## clean Mo(110) vs. amorphous SiO<sub>2</sub> with 4.1 OH/nm², initial uptake of bis(ethylbenzene)molybdenum after the inhibitor aniline (100 Pa; a full layer wherever it stays), precursor at 10 Pa
transition-state theory on optB88-vdW//r2SCAN+rVV10 (no better than guessing on published processes) results
remark: r2SCAN+rVV10 missed its lab check on sticking probabilities; first steps on ideal surfaces, not a film's selectivity; one patch of a glass that a learned potential made; the limits are for a further step that takes 1 s or no time; the slab has a lower form; this approach missed its lab check on selectivity; uptake on Mo(110) is rough; uptake on SiO2 is rough
log10 uptake-rate ratio, Mo(110) over SiO<sub>2</sub>, at 150 °C (lower bound): -20.0
log10 uptake-rate ratio, Mo(110) over SiO<sub>2</sub>, at 250 °C (lower bound): -15.3
log10 uptake-rate ratio, Mo(110) over SiO<sub>2</sub>, at 350 °C (lower bound): -12.9
orders of magnitude by which uptake on Mo(110) is faster than on SiO<sub>2</sub> at 150 °C, upper limit: -16.8
orders of magnitude by which uptake on Mo(110) is faster than on SiO<sub>2</sub> at 250 °C, upper limit: -11.0
orders of magnitude by which uptake on Mo(110) is faster than on SiO<sub>2</sub> at 350 °C, upper limit: -7.1